Calculated properties

DFT-PBE run on Pb₂Cu₅Mn₄Dy (P4/mbm) finished: lattice parameter a = 8.684 Å, length of lattice vector c = 5.226 Å
SevenNet-l3i5 (machine-learned potential) run on Ti₂SrSnO₆ (Amm2) (remark: without LO-TO splitting) finished: maximum zone-center phonon frequency (no LO-TO splitting) = 662 cm⁻¹
PBE+D3(BJ) run on Sc₂H₃Br₃ (R32) (remark: without LO-TO splitting) finished: maximum zone-center phonon frequency (no LO-TO splitting) = 1478 cm⁻¹
DFT-PBEsol run on MnFeP2 (Cm) finished: cell volume per atom = 11.0 Å³ per atom
LDA (VWN) run on Ni₂Pd₃PtSi₃ (Amm2), +3% uniaxial strain along [100] finished: N(E) within ~0.2 eV of EF = 0.233 states/eV per atom
DFT-PBE run on MnAgAl2 (P4/mmm) finished: formation energy from the elements = -0.18 eV/atom
DFT (LDA) run on SnZnO₂ (P4mm) (remark: doubtful) finished: harmonic mean of the directional hole effective masses = 0.967 m₀
DFT-PBE run on NbHfPb₂O₆ (P4/mmm) finished: N(E) within ~0.2 eV of EF = 0.384 states/eV per atom